DFT (r2SCAN) run on tetragonal Nb₅Te₄ (space group I4/m, tetragonal), Ta dopant on a Nb site (Ta(Nb)) (12-fold site), on 1 of 15 sublattice sites finished: electronic density of states near the Fermi level (within about 0.4 eV) = 0.601 states/eV per atom
TASK run on monoclinic CoGe₂Hf₂NiSi₂ (space group Pm, monoclinic) finished: electronic density of states near the Fermi level (within about 0.4 eV) = 0.352 states/eV per atom
optB88-vdW run on AlC₃Ta₄ MAX phase finished: electronic density of states near the Fermi level (within about 0.4 eV) = 0.313 states/eV per atom
rVV10 run on monoclinic NbSeTe₅Ti₂ (space group Cm, monoclinic) finished: electronic density of states near the Fermi level (within about 0.4 eV) = 0.610 states/eV per atom, mixing enthalpy with respect to C2/m NbTi₂Te₆ and C2/m NbTi₂Se₆ = 0.072 meV per atom
hybrid DFT (HSE06) run on rhombohedral C₈NbTa₇ (space group R3̄m, rhombohedral), Cl dopant on a C site (Cl(C)) (site 1 of 4), dopant: Cl, 4.17% finished: electronic density of states near the Fermi level (within about 0.4 eV) = 0.261 states/eV per atom
BEEF-vdW run on trigonal Ba₃LiNb₂O₉ (space group P3̄m1, trigonal) finished: electronic density of states near the Fermi level (within about 0.4 eV) = 0.680 states/eV per atom
DFT (r2SCAN) run on triclinic AsLa₆Sb₂Te₃ (space group P1̄, triclinic) finished: electronic density of states near the Fermi level (within about 0.4 eV) = 0.438 states/eV per atom
MN15-L run on hexagonal BiTi₆Zn (space group P6̄m2, hexagonal) finished: electronic density of states near the Fermi level (within about 0.4 eV) = 1.039 states/eV per atom
WC run on hexagonal AlB₂ (space group P6/mmm, hexagonal) finished: electronic density of states near the Fermi level (within about 0.4 eV) = 0.108 states/eV per atom
DFT (r2SCAN) run on La2FePdO6 (space group R-3), Pt substituting for Pd, 1 in 4 (remark: not the ground state) finished: electronic density of states near the Fermi level (within about 0.4 eV) = 0.128 states/eV per atom, spin polarization P close to the Fermi level = -95.97 %, net spin magnetic moment per cell = 16 μ_B, highest spin magnetic moment among all atomic sites = 3.772 μ_B
SG4 run on tetragonal Ba₂Bi₅Ga (space group I4mm, tetragonal) finished: electronic density of states near the Fermi level (within about 0.4 eV) = 0.514 states/eV per atom
DFT-PBEsol run on B1 SSc, B dopant on a S site (B(S)), on 1 of 16 sublattice sites finished: electronic density of states near the Fermi level (within about 0.4 eV) = 0.493 states/eV per atom
hybrid DFT (HSE06) run on triclinic AgO₄S (space group P1̄, triclinic), P dopant on a S site (P(S)), on 1 of 6 sublattice sites finished: electronic density of states near the Fermi level (within about 0.4 eV) = 0.239 states/eV per atom
DFT (r2SCAN) run on tetragonal Ag₂Au₄La (space group I4/mmm, tetragonal) finished: electronic density of states near the Fermi level (within about 0.4 eV) = 0.452 states/eV per atom
MS-PBEl run on CuBSe2 (space group C2/m), P substituting for Se (3-fold site), 1 in 16 finished: electronic density of states near the Fermi level (within about 0.4 eV) = 0.235 states/eV per atom
DFT (r2SCAN) run on tetragonal Ca₂Cu₄Ge₃Pd (space group P4̄m2, tetragonal) finished: electronic density of states near the Fermi level (within about 0.4 eV) = 0.382 states/eV per atom
DFT-PBEsol run on monoclinic AlPd₃Pt₄ (space group C2/m, monoclinic), Cd dopant on an Al site (Cd(Al)), on 1 of 4 sublattice sites finished: electronic density of states near the Fermi level (within about 0.4 eV) = 1.008 states/eV per atom
r2SCAN+rVV10 run on τ-AlMn, Ge dopant on an Al site (Ge(Al)), on 1 of 16 sublattice sites finished: electronic density of states near the Fermi level (within about 0.4 eV) = 0.501 states/eV per atom, spin polarization P close to the Fermi level = -37.67 %, highest spin magnetic moment among all atomic sites = 2.894 μ_B
DFT (r2SCAN) run on GdNi2 (space group Fd-3m), neutral Gd vacancy, 24-atom cell finished: electronic density of states near the Fermi level (within about 0.4 eV) = 0.752 states/eV per atom, spin polarization P close to the Fermi level = 30.30 %, net spin magnetic moment per cell = 48.59 μ_B, highest spin magnetic moment among all atomic sites = 7.191 μ_B
HSE06+D3(BJ) run on triclinic S₂SnTe₂W (space group P1, triclinic), Se dopant on a S site (Se(S)) (site 1 of 4), on 1 of 8 sublattice sites finished: electronic density of states near the Fermi level (within about 0.4 eV) = 0.195 states/eV per atom
DFT (LDA) run on tetragonal AlCdMgSc (space group I4/mmm, tetragonal) finished: electronic density of states near the Fermi level (within about 0.4 eV) = 0.470 states/eV per atom
rev-vdW-DF2 run on tetragonal Cr₃Ti₂W (space group P4/mmm, tetragonal) finished: electronic density of states near the Fermi level (within about 0.4 eV) = 1.316 states/eV per atom, spin polarization P close to the Fermi level = -16.43 %, highest spin magnetic moment among all atomic sites = 1.318 μ_B
hybrid DFT (HSE06) run on tetragonal MoNbRu₆ (space group P4/mmm, tetragonal) finished: electronic density of states near the Fermi level (within about 0.4 eV) = 0.803 states/eV per atom
vdW-DF-C09 run on Sr2Ca2Au (space group C2/m), neutral Ca vacancy (site 2 of 2), 30-atom cell (remark: doubtful: a label or description may not fit the structure that was computed) finished: electronic density of states near the Fermi level (within about 0.4 eV) = 0.859 states/eV per atom
DFT-PBEsol run on monoclinic Ba₂CaIn₂Sb₄ (space group C2/m, monoclinic), neutral antisite Ba on the Ca sublattice (Ba(Ca)), cell size N_atoms = 36 finished: electronic density of states near the Fermi level (within about 0.4 eV) = 0.306 states/eV per atom
r2SCAN+D3(BJ) run on monoclinic AsP₂Sb₃Sc₆ (space group C2/m, monoclinic), neutral antisite Sb on the P sublattice (Sb(P)), cell size N_atoms = 36 finished: electronic density of states near the Fermi level (within about 0.4 eV) = 0.189 states/eV per atom
DFT (r2SCAN) run on Sc2ZnAl2 (space group P4/mbm), Sn substituting for Al, 1 in 16 finished: electronic density of states near the Fermi level (within about 0.4 eV) = 0.466 states/eV per atom
HSE12s run on cubic Mo₃Zn (space group Pm3̄n, cubic), Al dopant on a Zn site (Al(Zn)), on 1 of 8 sublattice sites finished: electronic density of states near the Fermi level (within about 0.4 eV) = 0.486 states/eV per atom
DFT-PBEsol run on tetragonal CaCoGe₂Pd (space group I4̄m2, tetragonal), neutral Co-site vacancy (V(Co)), cell size N_atoms = 25 finished: electronic density of states near the Fermi level (within about 0.4 eV) = 0.611 states/eV per atom, spin polarization P close to the Fermi level = 0.83 %, net spin magnetic moment per cell = 0.652 μ_B, highest spin magnetic moment among all atomic sites = 0.165 μ_B
HSEsol run on tetragonal SSiY₂ (space group I4₁/amd, tetragonal), neutral S-site vacancy (V(S)), cell size N_atoms = 32 finished: electronic density of states near the Fermi level (within about 0.4 eV) = 0.219 states/eV per atom
MS1 run on rhombohedral Co₂CuRu (space group R3m, rhombohedral) finished: electronic density of states near the Fermi level (within about 0.4 eV) = 0.885 states/eV per atom, spin polarization P close to the Fermi level = -13.41 %, highest spin magnetic moment among all atomic sites = 1.821 μ_B
DFT (LDA) run on triclinic Ge₅Sn₂ (space group P1̄, triclinic), Si dopant on a Ge site (Si(Ge)) (site 2 of 5), on 1 of 20 sublattice sites finished: electronic density of states near the Fermi level (within about 0.4 eV) = 0.065 states/eV per atom